Calculated properties

crystal & symmetry & case & method & remark & result & experiment \\
\hline
HfTaTi2Si4 & #25 & - & vdW-DF-cx & doubtful & E_form -0.5 eV per atom & - \\
MoSTe & - & 2D form, biaxial in-plane strain ε = +2% & HSE06@PBE & doubtful & conduction band minimum below the vacuum level 3.2 eV & - \\
Ni6CSn2 & P-62m & - & PBE & - & lowest zone-centre optic mode frequency (negative when imaginary) 31.70 cm⁻¹ & - \\
Al5NP4 & #44 & - & PBE & - & mean atomic volume 18 A^3/atom & - \\
CoAg & #187 & - & PBEsol & doubtful & total magnetic moment per atom 0.9 μB/atom & - \\
Bi4Te2Se & R-3m & - & GFN1-xTB (tight binding) & - & mean atomic volume 30 A^3/atom & - \\
ordered MgSe0.25Te0.75 & #115 & biaxial ε∥ = +0.75%, (100) plane & PBEsol & - & calculated smallest valence-to-conduction band gap at the same k-point 2.024 eV & - \\
GeSSe & #156 & - & MACE-MPA-0+D3(BJ) (machine-learned potential) & - & mean atomic volume 21 A^3/atom & - \\
hafnium germanate (HfGeO4) & #115 & - & PBE & doubtful: the cell is unstable against strain in DFT & c11 238.8 GPa; c12 259.6 GPa; c13 72.76 GPa; c33 179.0 GPa; c44 -663.9 GPa & - \\
Pb2O3 & P21/c & - & mBJ & doubtful & conduction-band effective mass 1.87 mₑ & - \\
CaLa2FeO6 & #148 & using the SrLa2FeO6 cell parameters & PBEsol & - & mean distance to the closest neighbouring atom 2.068 Å; avg. NN distance at the Ca site (6 neighbors) 2.325 Å & - \\
ordered GaAs0.4Sb0.6 & #160 & +3% strain along [0001], no Poisson relaxation & PET-OMAD-S (machine-learned potential) & - & strain energy 7.547 meV atom⁻¹; tension-positive uniaxial stress 2.990 GPa & - \\
4H-silicon & #194 & +3% equibiaxial strain in (11-20), other strain components zero & PBE0 & - & calculated smallest valence-to-conduction band gap at the same k-point 2.465 eV & unstrained Si (phase not stated): smallest direct gap 3.4 eV (4 K) \\
ordered Ga0.75In0.25As & #156 & - & PET-MAD-S 1.6+D3(BJ) (machine-learned potential) & - & mean atomic volume 24 A^3/atom & - \\
h-BN & P63/mmc & -0.75% biaxial strain in the (0001) plane & r²SCAN+rVV10 & - & strain energy 3.789 meV atom⁻¹; half-trace of the in-plane stress tensor (compression negative) -8.809 GPa & - \\
lonsdaleite (carbon) & - & biaxial ε∥ = +1%, (0001) plane & GW (G0W0 from PBE) & - & calculated smallest valence-to-conduction band gap at the same k-point 6.515 eV & unstrained C (diamond, Fd-3m): smallest direct gap 7.12 eV (onset of direct absorption, natural diamond, optical absorption) \\